First-principles data

At the r2SCAN+SOC level, neutral interstitial indium in Hf4InC2As in P-6m2 (cell size N_atoms = 32) shows a density of electronic states g(E) within roughly 0.4 eV on either side of the Fermi level of 0.237 states/eV per atom. At the hybrid DFT (HSE06) level, a neutral Pt vacancy (12-fold site) in Pt5SnP in P4/mmm (28-atom cell) shows a density of electronic states g(E) within roughly 0.4 eV on either side of the Fermi level of 0.258 states/eV per atom. At the hybrid DFT (HSE06) level, neutral oxygen at an interstitial site in Rb2Sc2Bi2Se in I4/mmm (cell size N_atoms = 35) shows a density of electronic states g(E) within roughly 0.4 eV on either side of the Fermi level of 0.087 states/eV per atom. At the DFT-PBEsol level, MgAg2Zn6 in C2/m shows a density of electronic states g(E) within roughly 0.4 eV on either side of the Fermi level of 0.272 states/eV per atom.